Simulation summary

compound, case, method, remark, activation barrier [eV], reverse barrier (from the adsorbed products) [eV]
amorphous SiO2 with 4.1 OH per nm², "reaction O-H* + O-SiHMe2* → (O)2SiMe2* + H2 (later ligand exchange; following O-H* + SiH2Me2 → O-SiHMe2* + H2; the grafted Si is bonded to one O of the surface), 1.45 nm² cell", HSE06-D3(BJ)//r²SCAN+rVV10, r2SCAN+rVV10 missed its lab check on barriers; one patch of a glass that a learned potential made, 1.72, 2.25